Compound  Symmetry  System  Method  Remark  Result
chlorinated monoclinic HfO2(-111), with 9.2 Cl per nm²  -  ligand transfer Cl* + Zn(CH3)2 → CH3* + ZnCl(CH3), which hands CH3 to a top Hf atom (originally bonded to 4 O and 3 Cl), 1.31 nm² cell  r²SCAN+rVV10  a far lower form of the product probably exists; includes the strain of a crowded layer; the product has a lower form  length of the newly formed C-Hf bond in the product 2.28 Å
the reaction CH3OH* → CH3O* + H* on Ru(0001) precovered with 1.3 (Cp) per nm²  -  1.59 nm² cell  RPBE//rev-vdW-DF2  -  activation barrier relative to the adsorbed reactant 0.68 eV; reverse reaction barrier with respect to separately adsorbed products 1.14 eV
As–As bonded As dangling bond with two further Ga back-bonds, close to the Al₂O₃-on-As-terminated GaAs(001) interface  -  1.6 Å into the GaAs from interface 2, the lower As-terminated (001) face of GaAs against Al2O3, total charge 0, reaction: As-H + H2O → As-OH + H2  HISS  one path at one site in one model; an end point may not be fully relaxed; the path dips below its start; not checked against measurements  energy change of the reaction (products minus reactants) 0.57 eV
amorphous In-Zn mixed oxide with a molar In-to-Zn ratio of 1:2  -  O atom (bonded to 4 Zn; to 1 In and 3 Zn without the defect; 2.65 Å from the defect) at an O vacancy holding one H (charge -1; as H on metal; the missing O was bonded to 4 Zn; nearest metals Zn at 1.7 Å, Zn at 1.8 Å, Zn at 2.3 Å, Zn at 3.2 Å and Zn at 3.4 Å)  DFT-r2SCAN  such values missed their lab check; a learned potential made the glass; it may ionize in a larger cell; metals trap two of the electrons, and in HSE06 such forms are almost never as stable as charge +1; includes a lasting rearrangement of the glass  ¹⁷O C_Q 2.72 MHz; quadrupolar asymmetry parameter ηQ 0.51
bare GaAs(110)  -  Cl atom (in Cl2HSi; bonded to Si; one of 2 alike) of reacted SiHCl3 (split into Cl2HSi (on As) and Cl (on Ga)), coverage 0.74 per nm²  r²SCAN+rVV10  other products may be lower  r(Cl-Si) 2.03 Å; height z (z = 0 at the top heavy atom of the adsorbate-free surface) 3.1 Å
2H-WSe2  P63/mmc  N on Se's site, 2H polytype, at the measured lattice, charge -1, C3v symmetry, local vibrational mode: the 2nd highest of 3, mainly a stretch of W-N, degenerate  DFT-r2SCAN  -  mode kinetic energy fraction on the defect N 0.96; kinetic energy fraction of the mode localized on a W neighbor at 2.02 Å from the defect N 0.03; vibration angle of the defect's N atom with respect to the c-axis 36 °
bare (110)-oriented InP surface  -  recoil ejection of In from the surface, In atom 0.64 Å below the topmost atom, with 3 In-P bonds to the surface, 6.812 eV recoil along the outward surface normal, 1.47 nm² cell, 0 K, single trajectory  r²SCAN molecular dynamics  -  normal translational energy En of In at time 139.29 fs 2.19 eV; normal translational energy En of In at time 168.51 fs 1.67 eV; normal translational energy En of In at time 197.73 fs 1.28 eV; normal translational energy En of In at time 235.29 fs 0.97 eV
Al substituting for Mo at the coincidence interface of tetragonal MoSi₂(110) with Ti(0001)  -  substituting on the most compressed Mo site, solute coverage 1 atom/0.71 nm², coincidence of 4:9 surface cells, twist angle 0.1°, in-plane strain in Ti of 2.8% and 2.5%  DFT-r2SCAN  not checked against measurements; an idealized interface, with no sites tried inside the Ti  E_seg relative to a substitutional site in bulk MoSi₂ (negative if bound) -0.57 eV